reaction Ru(chd)(CO)3* → Ru(CO)3* + chd* on Ru(0001) precovered with 1.3 chd per nm², 1.59 nm² cell, chd: 1,3-cyclohexadiene
functional: harmonic transition-state theory on optB88-vdW//rev-vdW-DF2
remark: the same calculation in rev-vdW-DF2 missed its lab check on clean surfaces' barriers; the search may have missed a lower arrangement of the layer; may be too fast, as any rise to the separated fragments isn't counted
log₁₀ of the forward rate constant kf (s⁻¹) at 200 °C: 3.4
log₁₀ of the forward rate constant kf (s⁻¹) at 300 °C: 5.4
log₁₀ of the forward rate constant kf (s⁻¹) at 400 °C: 6.7
common logarithm of the reaction probability per surface collision from the gas phase at 300 °C, layer blocking not included: 0.0

*HCOOH → *CHOH + *O over Mo(111)
functional: harmonic transition-state theory on rev-vdW-DF2
remark: this method missed its lab check on barriers
log₁₀ of the forward rate constant kf (s⁻¹) at 200 °C: 5.8
log₁₀ of the forward rate constant kf (s⁻¹) at 300 °C: 7.1
log₁₀ of the forward rate constant kf (s⁻¹) at 400 °C: 8.0
lg(k_rev/s⁻¹) at 300 °C, site-normalised, unit coverages: 2.1
log10 of the fraction of gas-phase collisions with the surface that lead to reaction at 300 °C: 0.0

*CHCHO → *C2H2 + *O over Ir(111)
functional: harmonic transition-state theory on r²SCAN+rVV10//rev-vdW-DF2
remark: the same calculation in rev-vdW-DF2 missed its lab check on barriers
log₁₀ of the forward rate constant kf (s⁻¹) at 200 °C: -2.1
log₁₀ of the forward rate constant kf (s⁻¹) at 300 °C: 0.5
log₁₀ of the forward rate constant kf (s⁻¹) at 400 °C: 2.4
lg(k_rev/s⁻¹) at 300 °C, site-normalised, unit coverages: -1.0

elementary step SiH2Br2* + * → SiHBr2* + H* on C54-TiSi2(111) with Si termination
functional: harmonic transition-state theory on rev-vdW-DF2
remark: this method missed its lab check on barriers; no saddle, as the path falls straight to the products
log₁₀ of the forward rate constant kf (s⁻¹) at 200 °C: 12.1
log₁₀ of the forward rate constant kf (s⁻¹) at 300 °C: 12.2
log₁₀ of the forward rate constant kf (s⁻¹) at 400 °C: 12.2
lg(k_rev/s⁻¹) at 300 °C, site-normalised, unit coverages: 7.5
log10 of the fraction of gas-phase collisions with the surface that lead to reaction at 300 °C: -0.1